When O3 adsorbed on Ru(10-15) precovered with 5.9 C2H5 per nm² (1.35 nm² cell) is calculated with RPBE//rev-vdW-DF2 (remark: the same calculation in rev-vdW-DF2 missed its lab check on clean surfaces; includes a transfer of charge that depends on the cell, and is probably overstated; an adsorbed state may be short-lived; only a state on top of the layer, and a chemisorbed one may have been missed; it may split as it lands; the layer has a lower arrangement that the search missed; the search may have missed a lower arrangement of the layer), the binding energy to the surface (negative if bound) is -0.15 eV.
We ran r²SCAN on cubic SiC (F-43m, cubic) (under [110] uniaxial compressive stress) and found that its [001] lateral strain at a longitudinal compressive strain of 12% is 3.8 %.